InGaZnO₄ (amorphous, low density, 4.75 g/cm³), 11 O atoms (those within 4 Å of the defect) at an O vacancy holding one H (charge +1; as H on metal; the missing O was bonded to 1 Ga and 3 Zn; nearest metals Ga at 1.7 Å, Zn at 2.0 Å, Zn at 2.3 Å, Zn at 2.6 Å and Ga at 3.8 Å) by r2SCAN (remark: not checked against measurements; a learned potential made the glass; without the cell's charged background, about 0.2 eV higher per unit of positive charge) → mean O 1s ΔBE (initial state, same atoms, defective minus defect-free) 0.31 eV